| crystal | space group | case | functional | result | observed |
|---|---|---|---|---|---|
| Na2SiB3 | R-3m | - | HSE06 | calculated smallest direct gap 1.73 eV | - |
| B2 KCl | - | - | r2SCAN+rVV10 | calculated band gap Eg 5.9 eV | KCl (Fm-3m): band gap 8.4 eV (direct) |
| Na4Si2As2O3 | P321 | - | r2SCAN | calculated density 2.84 g/cm3; formation energy ΔEcp relative to the most competing phases 3 meV atom⁻¹; cohesive energy per atom 4.15 eV atom⁻¹ | - |
| CN2S2Cl2 | P21/m | - | r2SCAN+D4 | V/N 20 Å³ per atom | - |
| K2BaP6 | P6/mmm | - | r2SCAN+rVV10 | B0 20 GPa; shear modulus 14 GPa; elastic modulus (E) 33 GPa | - |
| Sr2CaNbN3 | Cmcm | - | r2SCAN | V/N 19 Å³ per atom | - |
| RbMn2AsPo | I4mm | - | r2SCAN | calculated density 5.50 g/cm3; cohesive energy per atom 3.12 eV atom⁻¹ | - |
| NaAlS2 | Pna21 | - | HSE06 | total magnetic moment per atom 0.0 Bohr magnetons per atom | - |
| La2MnP2F2 | P-4m2 | - | r2SCAN | total magnetic moment per atom 0.0 Bohr magnetons per atom | - |
| K2HgSnTe4 | I-42m | - | r2SCAN | calculated band gap Eg 0.8 eV | - |
| RbNa2CoO2 | I4/mmm | - | r2SCAN | largest site-resolved magnetic moment 1.67 μ_B; net magnetization 0.00 T; magnetic energy difference ΔE = E_other − EFM (lowest-energy other order) -5 meV per magnetic atom | - |
| PbCo2H3O2(PO4)2 | P-1 | - | r2SCAN+U | largest site-resolved magnetic moment 3.03 μ_B; net magnetization 0.00 T; magnetic energy difference ΔE = E_other − EFM (lowest-energy other order) -6 meV per magnetic atom | - |
| Ti2MnRh | Fm-3m | double counting: fixed, kelvin: 600 | PBEsol+DMFT at 600 K with a fixed double counting, paramagnetic | Eg (DMFT, paramagnetic) 0.0 eV; m*/m_band (DMFT) 1.2; DMFT electronic specific heat coefficient per formula unit 3.1 mJ/(mol K²); max. long-lived local moment mz (DMFT, PM phase) 0.1 μ_B; largest DMFT instantaneous on-site magnetic moment (z component) 1.86 μ_B | - |
| ZrMo2O8 | P213 | - | r2SCAN+U | total magnetic moment per atom 0.0 Bohr magnetons per atom | - |
| MgInAlTe4 | I-4 | - | r2SCAN+rVV10 | ΔEf -0.6 eV atom⁻¹ | - |
| Ca2FeO3Br | P4/nmm | - | r2SCAN+rVV10 | total magnetic moment per atom 0.0 Bohr magnetons per atom | - |
| SrCa2TeO6 | P-1 | - | r2SCAN | calculated density 4.81 g/cm3; cohesive energy per atom 5.13 eV atom⁻¹ | - |
| ScW3Re2B4 | Pmmm | - | r2SCAN | V/N 12 Å³ per atom | - |
| LaLuF6 | Pmc21 | - | r2SCAN | total magnetic moment per atom 0.0 Bohr magnetons per atom | - |
| KMn4Sb2As | P4/mmm | - | PBE | ΔEf -0.1 eV atom⁻¹ | - |
| Li2CuAs | P63/mmc | - | PBE | calculated density 4.19 g/cm3; formation energy ΔEcp relative to the most competing phases -26 meV atom⁻¹; cohesive energy per atom 2.95 eV atom⁻¹; N(EF) 0.08 per eV per atom | - |
| BaPbSiO3(SeO3) | P1 | - | r2SCAN | V/N 16 Å³ per atom | - |
| NbPdP8 | P-31c | - | r2SCAN | ΔEf -0.4 eV atom⁻¹ | - |
| Ra3AsI3 | R3c | - | r2SCAN+rVV10 | ΔEf -1.8 eV atom⁻¹ | - |